First-principles data

Within transition-state theory on rev-vdW-DF2//r2SCAN+rVV10, the reaction C3H7O* + H2O → iPrOH + OH* at a full inhibitor layer of isopropanol (bound by iPrOH + OH* → C3H7O* + H2O; 5.0 per nm²) on a-HfO2 with a surface OH coverage of 6.7 per nm² (1.19 nm² cell, gas at 10 Pa) (remark: r2SCAN+rVV10 missed its lab check on layers' densities and losses; an unconfirmed saddle; one patch of a glass that a learned potential made; other bonds change too; the loss may only thin the layer; the product isn't quite the equation's; the top comes before the co-reactant splits; with estimated vibrations) is found to have a log10(net TOF / s⁻¹) at 150 °C, without competing reactions of 0.4, a log10(net TOF / s⁻¹) at 250 °C, without competing reactions of 0.9, a log10(net TOF / s⁻¹) at 350 °C, without competing reactions of 1.3 and a log10(net TOF / s⁻¹) at 450 °C, without competing reactions of 1.6.
MoCl5 adsorbed on a full inhibitor layer of aniline (bound by aniline → C6H6N* + ½ H2; 2.7 per nm²) on pristine W(110) (1.48 nm² cell, gas at 10 Pa) was studied in transition-state theory on rev-vdW-DF2//r2SCAN+rVV10 (remark: not checked against measurements; the inhibitors move aside, over an unknown barrier; with estimated vibrations), where its base-10 logarithm of the equilibrium fractional coverage of the intact adsorbate at 400 °C, without reactions equals 0.0.
The reaction CoCp2 → C10H9Co* + H* (by C-H scission; CoCp2 = bis(cyclopentadienyl)cobalt) at a full inhibitor layer of butanethiol (bound by BuSH → C4H9S* + ½ H2; 5.7 per nm²) on pristine Ru(0001) (1.57 nm² cell, gas at 10 Pa) was studied in transition-state theory on rev-vdW-DF2//r2SCAN+rVV10 (remark: not checked against measurements; a structure isn't fully relaxed; from a constrained structure, not a true saddle; the final products' energy is unknown; the inhibitors move aside, over an unknown barrier; with estimated vibrations), where its log10(net TOF / s⁻¹) at 150 °C, without competing reactions equals -54.4, its log10(net TOF / s⁻¹) at 250 °C, without competing reactions equals -44.2 and its log10(net TOF / s⁻¹) at 350 °C, without competing reactions equals -37.2.
Dicarbonyl(cyclopentadienyl)(ethyl)ruthenium adsorbed on a full inhibitor layer of bis(dimethylamino)dimethylsilane (bound by SiMe2(NMe2)2 → SiC4H12N* + C2H6N*; 1.1 per nm²) on bare TiN(100) (1.78 nm² cell) was studied in transition-state theory on rev-vdW-DF2//r2SCAN+rVV10 (remark: not checked against measurements; its electronic state is in doubt; with estimated vibrations), where its Arrhenius desorption activation energy of the intact molecule at 250 °C equals 0.69 eV, its lg(k_des/s⁻¹), molecular desorption, T = 150 °C equals 10.8 and its lg(k_des/s⁻¹), molecular desorption, T = 250 °C equals 12.4.
The reaction [C9H17N2]* + Ru(tmm)(CO)3 → [C9H17N2]Ru(tmm)(CO)2* + CO (Ru(tmm)(CO)3 = tricarbonyl(trimethylenemethane)ruthenium) at a full inhibitor layer of 1,3-diisopropylimidazol-2-ylidene (bound by IiPr + H* → C9H17N2*; 0.7 per nm²) on methylated amorphous SiO2 as a model for SiOCH, with 2.8 Si–CH3 nm⁻² and 1.4 OH nm⁻² (1.45 nm² cell, gas at 10 Pa) was studied in transition-state theory on r2SCAN+rVV10 (remark: not checked against measurements; a higher saddle may lie on the way; a product has no bond to the surface, and might desorb; an upper limit; assumes that the by-product leaves freely; from a constrained structure, not a true saddle; one patch of a glass that a learned potential made; the final products' energy is unknown; the slab may have a lower form; with estimated vibrations), where its log10(net TOF / s⁻¹) at 150 °C, without competing reactions equals -24.9, its log10(net TOF / s⁻¹) at 250 °C, without competing reactions equals -20.3 and its log10(net TOF / s⁻¹) at 350 °C, without competing reactions equals -17.1.
The reaction Ru(PhEt)(Et-chd) → Ru(PhEt)* + Et-chd* (Ru(PhEt)(Et-chd) = (1-ethyl-1,4-cyclohexadiene)(ethylbenzene)ruthenium) at a full inhibitor layer of acetylacetone (enol) (bound by Hacac → C5H7O2* + ½ H2; 2.7 per nm²) on pristine Cu(111) (1.48 nm² cell) was studied in r2SCAN+rVV10 (remark: not checked against measurements; a spectator ligand has slipped on or left its metal; an unconfirmed saddle; the inhibitors move aside, over an unknown barrier), where its E_TS relative to the separated reactants equals 1.81 eV, its activation energy from the adsorbed state equals 2.51 eV and its inhibitor-induced shift in transition-state energy (inhibited minus uninhibited surface, each at its best site) equals 2.09 eV.
The reaction WF6 → WF5* + F* at a full inhibitor layer of (dimethylamino)trimethylsilane (bound by SiMe3(NMe2) + H* → SiC3H9* + C2H7N; 2.7 per nm²) on a-Al2O3 with a surface OH coverage of 7.2 per nm² (1.11 nm² cell, gas at 10 Pa) was studied in transition-state theory on optB88-vdW//r2SCAN+rVV10 (remark: not checked against measurements; one patch of a glass that a learned potential made; the product can fall back, so it assumes a further step that takes 1 s; the slab has a lower form; with estimated vibrations), where its log10(net TOF / s⁻¹) at 250 °C, without competing reactions equals -20.4, its log10(net TOF / s⁻¹) at 400 °C, without competing reactions equals -18.8 and its log10(net TOF / s⁻¹) at 550 °C, without competing reactions equals -17.7.
Within transition-state theory on optB88-vdW//r2SCAN+rVV10, the reaction Ru(dmpd)* + H2 → RuH(dmpd)* + H* (with that H on an atom that held the fragment) on amorphous Si3N4 with 4.3 NH2 and 4.3 NH per nm², carrying the product of N-H* + Ru(dmpd)2 → N-Ru(dmpd)* + Hdmpd (1.16 nm² cell, gas at 10 Pa) (remark: not checked against measurements; its edge-sharing tetrahedra may be unusually reactive; one patch of a glass that a learned potential made; the precursor's own reaction is doubtful; the slab has a lower form) is found to have an Arrhenius activation energy for reaction from the adsorbed state (250 °C) of 0.52 eV, a log10[k(250 °C)/s⁻¹] for the adsorbed precursor state reacting of 8.0, a log10 of the reverse rate constant in s⁻¹ at 250 °C of 7.6 and a log10(r_fwd / s⁻¹) per site at 250 °C, reverse reaction neglected of -2.8.
Mo(CO)6 adsorbed on a full inhibitor layer of butyltrihydroxysilane (bound by Si(nBu)(OH)3 → SiC4H11O3* + ½ H2; 5.2 per nm²), less one molecule per cell, on bare Mo(110) (1.54 nm² cell) was studied in r2SCAN+rVV10 (remark: not checked against measurements; the reference layer relaxed to a lower form), where its molecular adsorption energy, E(surface + molecule) − E(surface) − E(molecule) equals -0.47 eV.
MoCl5 adsorbed on a full inhibitor layer of pyridine (bound by pyridine → C5H4N* + H*; 2.0 per nm²) on amorphous MoO3 with 4.1 OH/nm² (model of the native oxide on Mo) (1.46 nm² cell) was studied in transition-state theory on rev-vdW-DF2//r2SCAN+rVV10 (remark: not checked against measurements; its electronic state is in doubt; one patch of a glass that a learned potential made; with estimated vibrations), where its Arrhenius desorption activation energy of the intact molecule at 400 °C equals 1.75 eV, its lg(k_des/s⁻¹), molecular desorption, T = 250 °C equals 0.0, its lg(k_des/s⁻¹), molecular desorption, T = 400 °C equals 3.8 and its lg(k_des/s⁻¹), molecular desorption, T = 550 °C equals 6.1.
Within transition-state theory on ωB97M-V//r2SCAN+rVV10, the reaction Si3H8 → SiH(SiH3)2* + H* on (2×1)-reconstructed Si0.5Ge0.5(100) with each dimer atom capped by one Cl (1.22 nm² cell, gas at 10 Pa) (remark: r2SCAN+rVV10 missed its lab check on sticking probabilities; one random arrangement of the alloy; with estimated vibrations) is found to have a log10[k(250 °C)/s⁻¹] for the adsorbed precursor state reacting of -6.5.